DFT results

## In3NP2(11-20) surface [No. 156], 5.9 Å film
DFT-r2SCAN results
surface energy: 0.7 J/m2

## TiRu2Cu(110) surface [No. 123], 8.7 Å film
SevenNet-l3i5 (machine-learned potential) results
surface energy: 2.3 J/m2